DFT results

ZrHfO₄ (Pc, monoclinic), Al_Zr-V_O, polar orthorhombic phase, Hf and Zr in alternate (001) planes, charge 0, spin 1/2, on the O site with 2 Hf and 2 Zr at a mean 2.19 Å, about C1 symmetry, nucleus: Zr with 6 O at 2.04 to 2.24 Å, with the most spin by DD-PBE0 on HSE06 geometries (remark: not checked against measurements) => ⁹¹Zr quadrupole coupling constant C_Q -46.0 MHz
monoclinic ZrO2 (P21/c), Te on O's site, charge -1, spin 1/2, on the O site with 3 Zr at a mean 2.09 Å, about C1 symmetry, nucleus: Zr with 6 O at 2.11 to 2.26 Å and 1 Te at 2.60 Å, with the most spin by HSE06 hybrid DFT (remark: not checked against measurements) => ⁹¹Zr quadrupole coupling constant C_Q -44.0 MHz, EFG asymmetry parameter η 0.60